With HSE06 ΔSCF on r2SCAN+rVV10 geometries, we obtain for a surface Al atom (bonded to 3 O, and to Cl of the adsorbate; 0.2 Å below the adsorbate-free surface's top heavy atom) beside intact adsorbed SiMe3Cl on Al₂O₃ (amorphous, bare surface) (adsorbate coverage of 0.90 per nm²) (remark: its lab check passed, but had no case like this; one small patch, and a learned potential made the glass; its calibration, in a metal, may not carry over; at best metastable, as a reacted form is lower) a core-level Al 2p3/2 binding energy (from the vacuum level of the adsorbate-free surface, calibrated to one measured line) of 79.59 eV.
Calculations on As on N's site next to Zn on Ga's site in wurtzite GaN [P63mc] (charge 0, spin 1/2, about Cs symmetry, nucleus: Zn with 3 N at 1.96 Å and 1 As at 2.37 Å, part of the defect, 2.37 Å from the atom with the most spin) with DFT-HSE06 yield a quadrupole coupling eQVzz/h of ⁶⁷Zn of 52.8 MHz, a field-gradient asymmetry η of 0.00, a net spin on the atom (in its Voronoi cell) of 0.101 electrons, a net s spin on the atom (in its PAW sphere) of -0.007 electrons, a net p spin on the atom (in its PAW sphere) of 0.038 electrons and a net d spin on the atom (in its PAW sphere) of 0.040 electrons.